According to DFT-PBEsol, In substituting for Mg (site 1 of 3) in Mg5YAg6 [P2/m] (20% In) has a density of states within about 0.4 eV of the Fermi level of 0.283 states/eV per atom.
According to DFT (r2SCAN), a Ge-on-Al substitution (next to 6 Al, 2 Pt and 6 Rh) in Rh5PtAl6 [C2/m] (1-in-18 replacement) has a density of states within about 0.4 eV of the Fermi level of 0.301 states/eV per atom.
At the hybrid DFT (HSE06) level, La2Pd4CuGa3 [P-4m2] shows a density of states within about 0.4 eV of the Fermi level of 0.529 states/eV per atom.
According to DFT (r2SCAN), neutral Rh on the Ni site (site 1 of 3) in CrRh2Ni5 [Pbam] (32 atoms/cell) has a density of states within about 0.4 eV of the Fermi level of 1.386 states/eV per atom.
According to hybrid DFT (HSE06), a Cd-on-Mg substitution in BaMgPdZn [R3m] (1-in-8 replacement) has a density of states within about 0.4 eV of the Fermi level of 0.464 states/eV per atom.
At the LDA (VWN) level, MgVCo2 [P4/mmm] shows a density of states within about 0.4 eV of the Fermi level of 1.086 states/eV per atom, a spin polarisation near the Fermi level of 6.01 % and a largest spin moment on one atom of 0.285 μB.
At the rev-vdW-DF2 level, Sr2AuZn4Sn3 [C222] shows a density of states within about 0.4 eV of the Fermi level of 0.325 states/eV per atom.
According to DFT-PBEsol, a neutral N interstitial in RhIn5 [Pmma] (24 atoms/cell) has a density of states within about 0.4 eV of the Fermi level of 0.370 states/eV per atom.